| Formula | Symmetry | Method | Volume [Å³/atom] |
|---|---|---|---|
| Au2 Ca1 Zn3 | P6/mmm | r²SCAN | 18.8 |
| Cs1 Cu1 Se2 Te1 Zr1 | Cmcm | r2SCAN+rVV10 | 29.0 |
| Mn2RuSn | I-4m2 | r²SCAN | 15.4 |
| As7 Rh12 Y2 | P-3 | r²SCAN | 15.7 |
| As1 Cr1 O1 Ra1 | P4/nmm | r2SCAN+rVV10 | 24.3 |
| Fe4 Ir7 Ni1 | P-3m1 | r²SCAN | 13.4 |
| TlSc(SeO4)2 | C2/m | r²SCAN | 16.7 |
| Ac1 Mg2 N4 V1 | Pmn21 | r²SCAN | 14.4 |
| Ir2 Ru3 W3 | Pmmm | r²SCAN | 14.5 |
| Mg6AuGa5 | Cmmm | r²SCAN | 18.4 |
| YZrGe4 | Amm2 | r²SCAN | 19.8 |
| AcMnAsO6 | P312 | r2SCAN+U | 12.8 |
| Mg7Bi | Fm-3m | r²SCAN | 23.4 |
| Co3 Ni1 | P-6m2 | r²SCAN | 10.6 |
| Ca1 Mg1 Zn1 | Pbcm | r²SCAN | 24.6 |
| I6 Li2 Na1 Np1 | R3 | r2SCAN+rVV10 | 35.4 |